HfTa2Nb3N6 [P-6m2], neutral N interstitial, 48-atom cell by AM05 → DOS within ~0.4 eV of E_F 0.226 states/eV per atom
SnPt2S2Se4 [C2/m], neutral Pt-on-S antisite, 27-atom cell, from the pure elements by DFT (LDA) (remark: doubtful: it includes the strain energy of another functional's geometry) → energy of formation 1.82 eV
niobium ruthenium germanide (NbRu3Ge2) [P4/mmm, tetragonal] by rev-vdW-DF2 (remark: doubtful: it includes the strain energy of another functional's geometry) → ΔE_f -0.23 eV atom⁻¹
sodium lithium manganese bromide (NaLiMnBr4) [I-4, tetragonal] by DFT (PBEsol) (remark: doubtful: two programs disagree under PBEsol) → electron effective mass m* 6.41 m_0
calcium lead iodide (Ca2PbI6) [P-31m, trigonal], neutral H interstitial (H_i), 27-atom supercell by r2SCAN+rVV10 → calculated maximum bandgap in the neighbourhood of the Fermi energy 1.557 eV, calculated ε(lowest unoccupied) − ε(highest occupied) 1.510 eV
Po(311) slab [Pm-3m, cubic], thickness t = 6.0 Å by DFT (LDA) → DOS within ~0.2 eV of E_F 0.309 states/eV per atom
calcium iridium aluminum silicide (CaIrAl4Si2) [P4/mmm, tetragonal], Ca-site Ta (Ta_Ca), 1 out of 4 by DFT (r2SCAN) → substitution energy E_sub 4.51 eV
L21 Co2MnSn, Mn-site Zn (Zn_Mn), 1 out of 8 by SevenNet-l3i5 (machine-learned potential) → substitution energy E_sub 0.62 eV
BrTe2Tl5 [I4/mcm, tetragonal], neutral Tl-on-Te antisite (Tl_Te), 32-atom simulation cell, with respect to the elemental phases by hybrid DFT (HSE06) (remark: doubtful: it includes the strain energy of another functional's geometry) → energy of formation 2.59 eV
V [Fd-3m, cubic] by DFT (PBEsol) → DOS within ~0.2 eV of E_F 1.444 states/eV per atom
Y2FeGa6 [Fm-3m], (111) surface, 9.9 Å film by hybrid DFT (HSE06) (remark: doubtful) → spin polarization around the Fermi energy 7.46 %
HfCu2Al intermetallic [P63/mmc, hexagonal], neutral Cu vacancy defect (Vac_Cu), 32-atom simulation cell, with respect to the elemental phases by DFT (PBEsol) → energy of formation 1.44 eV
B2CRh2Y(100) slab [I4/mmm, tetragonal], thickness t = 3.7 Å by DFT (r2SCAN) → DOS within ~0.2 eV of E_F 0.353 states/eV per atom
SSeTe2Zn4 [I-4, tetragonal] by hybrid DFT (HSE06) → calculated band gap E_g 2.27 eV
LiNbOsSn [F-43m], (110) surface, 8.9 Å film by r2SCAN+D3(BJ)-ATM+SOC (remark: doubtful: it includes the strain energy of another functional's geometry) → surface formation energy 2.31 J m⁻²
ordered Sn0.4375Ge0.5625 [Cm, monoclinic], neutral Sn vacancy defect (Vac_Sn) (site 4 of 7), 48-atom supercell by DFT (PBEsol) → DOS within ~0.4 eV of E_F 0.237 states/eV per atom
theta-Al2O3, Al-site Cd (Cd_Al) (4-fold site), 1 out of 16 by DFT (LDA) → total spin moment m_s of the cell 0.996 μB, maximum local spin moment 0.228 μB
calcium zirconium nitride (CaZr3N4) [P63/mmc, hexagonal], neutral N vacancy defect (Vac_N) (next to 6 Zr), 48-atom supercell by HSEsol → DOS within ~0.4 eV of E_F 0.222 states/eV per atom
MgAu2AgAl2 [P-3m1], (10-10) surface, 15.5 Å film by DFT (r2SCAN) → electron work function 4.65 eV
calcium titanium tin oxide (Ca2Ti2SnO8) [C2/m, monoclinic], (110) slab, thickness t = 15.8 Å by SevenNet-0 (machine-learned potential) → surface formation energy 0.74 J m⁻²
Cl5Cs2MoO [I4mm, tetragonal] by hybrid DFT (HSE06) → magnetic moment 0.11 Bohr magnetons per atom
La2Rh3Zn [R-3m], neutral La-on-Rh antisite, 24-atom cell by hybrid DFT (HSE06) → DOS within ~0.4 eV of E_F 0.444 states/eV per atom
tantalum tungsten carbide (Ta2W3C5) [P-6m2, hexagonal], Ta-site Nb (Nb_Ta), dopant: Nb, 25% by LDA (VWN) → DOS within ~0.4 eV of E_F 0.424 states/eV per atom
tantalum tungsten vanadium sulfide (Ta2WVS8) [Pmm2, orthorhombic], neutral Ta vacancy defect (Va_Ta) (site 2 of 2), 24-atom supercell by rVV10 → DOS within ~0.4 eV of E_F 0.538 states/eV per atom, total spin moment m_s of the cell 0.000 μB, maximum local spin moment 0.000 μB